DFT results

orthorhombic NaP (P2₁2₁2₁, #19) by HSE06 with spin-orbit coupling => HSE06 Rashba fraction of the CBM spin texture 0.00 %
Cu2HgSnSe2S2 (C2) by HSE06 with spin-orbit coupling => HSE06 Rashba fraction of the CBM spin texture 96 %, relative weight of the Rashba component in the HSE06 valence-band-edge spin texture 34 %
wurtzite-derived Zn₂PN₃ by HSE06 with spin-orbit coupling => HSE06 Rashba fraction of the CBM spin texture 0.00 %